* intermediate formed when HfI4 undergoes gas-phase ligand exchange with AlCl3 to yield HfClI3 and AlCl2I, spin singlet, original and newly formed bonds coexisting: ωB97X-D3(BJ) entropy at 298 K and 1 bar relative to the separated reactants -171.2 J/(mol K), Hf-Cl distance (additional bond between the two reactants) 2.70 Å, Hf-Cl Mayer bond order (additional bond between the two reactants) 0.42, total Hirshfeld charge on the first reactant's atoms -0.03 e
* HCOOH(ads) → COOH(ads) + H(ads) on Rh(111) at a CO precoverage of 9.9 nm⁻², supercell area of 1.01 nm²: RPBE//rev-vdW-DF2 (remark: not checked against measurements) reaction energy (each species adsorbed separately) 0.69 eV